Si3Ge (P-4m2) with As on 3.12% of the Ge sites (3.8×10²⁰ cm⁻³), ordered alloy, periodic array of neutral dopants, at the undoped r2SCAN lattice, no spin-orbit coupling by LAK on r²SCAN geometries (remark: not checked against measurements) -> shift of the valence band maximum on doping, referenced to the host atomic cores -0.026 eV, spectral weight PKm(k) of the valence band edge state 99 %, As contribution to the valence band maximum 0.5 %, ΔEC on doping (host-core aligned) -0.096 eV, unfolded spectral weight of the conduction band minimum 88 %, As character of the CBM 6.6 %